Formula & Case & Method & Remark & ¹¹B Fermi contact term A$_{iso}$ [MHz] & Axial part b of the boron-11 hyperfine tensor (where A∥ = a + 2b) [MHz] \\
\hline
hexagonal BN & carbon at the boron position adjacent to a boron vacancy, at the measured lattice, charge -1, spin 1/2, about Cs symmetry, nucleus: B with 3 N at 1.39 to 1.50 Å, 1.39 Å from the atom with the most spin & HSE06 & in a test radical the isotropic part was over 25% off the all-electron value & 5.07 & 5.37 \\